MS-B86bl gives Bi2PS in R-3m a DOS within ~0.2 eV of EF of 0.428 states/eV per atom and a mean carrier speed at the Fermi energy of 8.941 10⁵ m/s. DFT (r2SCAN) predicts that BaSi2 in P6/mmm (biaxially strained by -3% in the (11-20) plane) has a lowest q = 0 optical phonon frequency ν_opt (minus sign if imaginary) of -29.41 cm^-1. PBEsol+DMFT predicts that Ba2CoGa in R3m (uniaxial [11-20] strain of -0.5%) has a largest local d moment surviving at long times in the paramagnet of 0.367 μB, a highest instantaneous on-site magnetic moment of the d electrons of 1.449 μB and a mass enhancement factor of 1.265. PBEsol+DMFT gives AlPtNiZn in I-4m2 a largest local d moment surviving at long times in the paramagnet of 0.049 μB, a highest instantaneous on-site magnetic moment of the d electrons of 0.946 μB and a mass enhancement factor of 1.155. DFT (r2SCAN) gives Sr2Mg3O5 in Immm (+0.8% uniaxial strain along [001]) a first-shell Sr bond distance (max.) of 2.739 Å and a mean transverse normal strain of -0.205 %. r2SCAN+rVV10 predicts that ordered Cd0.6Mg0.4Se0.2Te0.8 in I-4m2 has an average volume per atom of 32.5 Å3/atom. DFT (r2SCAN) predicts that KCu4P3 in R-3m has a lowest q = 0 optical phonon frequency ν_opt (minus sign if imaginary) of 68.34 cm^-1. PET-OMAD-S (machine-learned potential) gives InAlO3 in R3m (+1.5% uniaxial strain along [11-20]) a ΔE vs. the undeformed cell of 1.470 meV atom⁻¹ and a longitudinal stress in uniaxial tension (+) or compression (−) of 2.893 GPa.